Calculated properties

We ran LDA on AlGa4As2PSb2 [#8] and found that its formation enthalpy is -0.3 eV/atom. Experiment gives PtS2 (P-3m1) a formation enthalpy of -109.16 kJ/mol, or -0.37714 eV/atom (298 K). We ran PBE on platinum disulfide (PtS2) [#58] (remark: doubtful: it includes the strain energy of another functional's geometry) and found that its formation enthalpy is -0.1 eV/atom. We ran r²SCAN on Al4GaAs3Sb2 [#160] and found that its formation enthalpy is -0.4 eV/atom. When ordered Zr0.5Ti0.5Li [#74] is calculated with PET-OMat-S (machine-learned potential), the formation enthalpy is 0.1 eV/atom. When GaTlSeTe [#164] is calculated with PET-OMat-S (machine-learned potential) (remark: doubtful: it includes the strain energy of another functional's geometry), the formation enthalpy is -0.2 eV/atom. We ran vdW-DF-C09 on SnCa4Sr4Ge3 [#6] and found that its formation enthalpy is -0.8 eV/atom. We ran PBEsol on Sn2In2Au5Ag7 [#121] and found that its formation enthalpy is -0.1 eV/atom. When AlIn4N2Sb3 [#160] is calculated with PET-MAD-S 1.6 (machine-learned potential), the formation enthalpy is 0.1 eV/atom. When W4As3Te2I3 [#6] is calculated with PET-OMAD-S (machine-learned potential) (remark: doubtful: it includes the strain energy of another functional's geometry), the formation enthalpy is 0.1 eV/atom. We ran r²SCAN on SrAl2Si2 [P-3m1] (remark: doubtful: it includes the strain energy of another functional's geometry) and found that its formation enthalpy is -0.4 eV/atom. When Al3YN4 [#65] is calculated with TPSS (remark: doubtful: it includes the strain energy of another functional's geometry), the formation enthalpy is -1.2 eV/atom. When Mg2GeSiN4 [#7] is calculated with optB88-vdW (remark: doubtful: it includes the strain energy of another functional's geometry), the formation enthalpy is -1.1 eV/atom.